LaOs2B2 (space group Fddd) by HSE06 -> density of states within about 0.4 eV of the Fermi energy 0.313 states/eV per atom
Sc8C5 (space group C2/m), neutral vacancy on the C sublattice (V_C) (site 2 of 3), 26 atoms per supercell by LDA -> density of states within about 0.4 eV of the Fermi energy 0.808 states/eV per atom
CsRu2P2 (space group I4/mmm) by BEEF-vdW -> density of states within about 0.4 eV of the Fermi energy 0.505 states/eV per atom
Ti2AlN MAX phase, F incorporated on the N sublattice (F_N), substituted fraction x = 1/8 by PBEsol -> density of states within about 0.4 eV of the Fermi energy 0.465 states/eV per atom
YPt2Ge (space group Pnma), Al incorporated on the Ge sublattice (Al_Ge), substituted fraction x = 1/8 by HSEsol -> density of states within about 0.4 eV of the Fermi energy 0.272 states/eV per atom
SrTa3O6 (space group R3m) by PBEsol -> density of states within about 0.4 eV of the Fermi energy 0.413 states/eV per atom
Zr3TiMoC5 (space group Cm), neutral O at an interstitial site (O_i), 30 atoms per supercell by HSE06 (remark: doubtful: the cells may differ in a second way, such as a distortion that only some of them made, so their differences needn't come from the stated change) -> density of states within about 0.4 eV of the Fermi energy 0.107 states/eV per atom
Y4Ag3Ga (space group R-3m), neutral Y vacancy (next to 7 Ag and 1 Ga), 32-atom cell by r²SCAN -> density of states within about 0.4 eV of the Fermi energy 0.692 states/eV per atom